Ru3RhAl4 (space group I4/mmm)
functional: DFT-LDA
calculated E_g: 0.00 eV

In10Sn4Bi (space group I4/m), (100) surface, 11.2 Å slab
functional: optB88-vdW
calculated E_g: 0.00 eV

Nb5CoRu5Pt (space group Imm2)
functional: hybrid DFT (HSE06)
calculated E_g: 0.00 eV

SrAg2Zn (space group R-3m), (11-20) surface, 9.1 Å slab
functional: hybrid DFT (HSE06)
calculated E_g: 0.00 eV

Mo2CoNi (space group I4/mmm), (100) surface, 5.5 Å slab
functional: PBEsol+DMFT
calculated E_g: 0.00 eV

La3Ni2Ge2 (space group Immm), (100) surface, 8.5 Å slab
functional: HISS
calculated E_g: 0.00 eV

Ga3Al2PSb4 (space group R3m), (11-20) surface, 4.2 Å film
functional: HISS+SOC
calculated E_g: 2.09 eV

Ag2ZnZrSe4 (space group Fmm2)
functional: DFT (r2SCAN)
calculated E_g: 1.23 eV

La3Pt4Ga4 (space group Immm)
functional: hybrid DFT (HSE06)
calculated E_g: 0.00 eV

WMo3Se4Te4 (space group Cm), two-dimensional structure, 3 monolayers
functional: r²SCAN+D3(BJ)-ATM
calculated E_g: 0.16 eV

Mn2AsSb (space group P-6m2), (11-20) surface, 7.5 Å film
functional: hybrid DFT (HSE06)
calculated E_g: 0.00 eV

silver gallium oxide (space group Pna21), (100) surface, 13.6 Å slab
functional: r²SCAN+rVV10
calculated E_g: 0.40 eV
lab value: bulk AgGaO2 (β, cristobalite structure, Pna21): band gap = 2.18 eV